First-principles data

* CsRbK4Bi2 in P-6m2: HSE computed band gap 0.21 eV
* MgMnPt2 in P4/mmm: r²SCAN largest spin moment within a sphere 4.06 μB
* NiTi3 in Pm-3n: r²SCAN field gradient Vzz (Ti) 6.82 ×10²¹ V/m², field gradient's asymmetry (Ti) 0.06, quadrupole coupling size (Ti) 40.7 MHz, highest NQR line (Ti) 8.72 MHz, field gradient Vzz (Ni) -0.18 ×10²¹ V/m², field gradient's asymmetry (Ni) 0.62
* Pu2NaCs3O9 in P-3m1: r²SCAN mean electron effective mass 4.10 electron masses